DFT results

crystal & functional & remark & result \\
\hline
Cu3Se2 on Ge(111) & r2SCAN with HSE06 band edges & this method failed its lab check & electron barrier 0.32 eV; hole barrier 0.34 eV \\
R-3m Pt2Te3(0001) on I-43d Bi4Si3O12(110) & r2SCAN+rVV10 with HSE06 band edges & this method failed a lab check: a barrier's change between two metals on one substrate & electron barrier 1.60 eV \\
Rh(111) coating on α-cristobalite-structured SiO$_2$(111) & r2SCAN+rVV10 with HSE06 band edges & - & electron barrier 3.03 eV \\
In$_2$AsP(001) with a TiN overlayer & r2SCAN with HSE06 band edges & this method failed a lab check: a barrier's change between two contacts on one III–V crystal; this method failed a lab check: a barrier's change between two nitrides or other such compounds on Si or Ge & electron barrier -0.09 eV \\
Mo$_2$C(010) (Pbcn) on an YScO$_3$(110) (Pnma) substrate & r2SCAN+rVV10 with HSE06 band edges & this method failed a lab check: a barrier's change between two metals on one substrate & electron barrier 2.32 eV; hole barrier 3.97 eV \\
monolayer MoS2 on IrTe2 & r2SCAN+rVV10 with HSE06 band edges & this method failed a lab check: a barrier's change between two contacts, against spectra & electron barrier 0.734 eV; hole barrier 1.343 eV \\
TaN(110)/single-layer PbI$_2$ junction & r2SCAN+rVV10 with HSE06 band edges & the sheet didn't stay whole; this method failed a lab check: a barrier's change between two contacts, against spectra & electron barrier 0.493 eV \\
Mo$_2$C(010) (Pbcn) on a Bi$_2$Al$_4$O$_9$(001) (Pbam) substrate & r2SCAN+rVV10 with HSE06 band edges & this method failed a lab check: a barrier's change between two metals on one substrate & electron barrier 1.19 eV; hole barrier 2.62 eV \\
Ni(100)/single-layer BiOCl junction & r2SCAN+rVV10 with HSE06 band edges & this method failed a lab check: a barrier's change between two contacts, against spectra & electron barrier -0.432 eV \\
P-6m2 WC(10-10) on Fd-3m MgSc2S4(100) & r2SCAN+rVV10 with HSE06 band edges & this method failed a lab check: a barrier's change between two metals on one substrate & electron barrier 0.84 eV; hole barrier 1.77 eV \\
ZrSi$_2$(001) (Cmcm) on a BiCuS$_2$(100) (Pnma) substrate & r2SCAN+rVV10 with HSE06 band edges & this method failed a lab check: a barrier's change between two metals on one substrate & electron barrier 0.40 eV \\
NbSe$_2$/single-layer BiOBr junction & r2SCAN+rVV10 with HSE06 band edges & this method failed a lab check: a barrier's change between two contacts, against spectra & electron barrier 0.777 eV \\
CuAu(101) coating on α-cristobalite-structured SiO$_2$(111) & r2SCAN+rVV10 with HSE06 band edges & - & electron barrier 3.20 eV \\
P-3m1 PtSe2(0001) on Fm-3m PbS(111) & r2SCAN+rVV10 with HSE06 band edges & this method failed a lab check: a barrier's change between two metals on one substrate & electron barrier 0.32 eV; hole barrier -0.02 eV \\
a-Ti$_{0.7}$Ta$_{0.3}$O$_{1.56}$N$_{0.39}$ gate dielectric on GaSb & r2SCAN with hybrid band edges & a learned potential made the glass; this method failed its lab check & electron barrier 0.682 eV \\
Pd$_3$S(110) (Cmcm) on a K$_3$Bi(10-10) (P6$_3$/mmc) substrate & r2SCAN+rVV10 with HSE06 band edges & this method failed a lab check: a barrier's change between two metals on one substrate & electron barrier 0.16 eV; hole barrier -0.10 eV \\